First-principles data

NiAs-type BaO (P6$_{3}$/mmc, No. 194), O$_{\mathrm{i}}$ defect by DD-RSH-CAM → ε(+/0) − E$_{v}$ 0.58 eV, E$_{c}$ − ε(+/0) 4.36 eV, ε(0/2-) − E$_{v}$ 3.04 eV, E$_{c}$ − ε(0/2-) 1.90 eV
w-BN, Vac$_{\mathrm{N}}$ defect by HSE06 (remark: further charges may be stable) → ε(3+/2+) − E$_{v}$ 0.38 eV, E$_{c}$ − ε(3+/2+) 6.16 eV, ε(2+/+) − E$_{v}$ 0.48 eV, E$_{c}$ − ε(2+/+) 6.06 eV, ε(+/3-) − E$_{v}$ 4.28 eV, E$_{c}$ − ε(+/3-) 2.26 eV
trigonal K$_{2}$GeF$_{6}$, S$_{\mathrm{F}}$ defect by r2SCAN with HSE06 band edges (remark: further charges may be stable) → ε(3+/+) − E$_{v}$ 2.34 eV, E$_{c}$ − ε(3+/+) 6.40 eV, ε(+/0) − E$_{v}$ 3.54 eV, E$_{c}$ − ε(+/0) 5.21 eV, ε(0/-) − E$_{v}$ 5.52 eV, E$_{c}$ − ε(0/-) 3.23 eV
ordered CdTe$_{0.75}$S$_{0.25}$ (Pmm2, No. 25), H$_{\mathrm{i}}$ defect by DD-RSH-CAM → ε(+/-) − E$_{v}$ 1.50 eV, E$_{c}$ − ε(+/-) 0.20 eV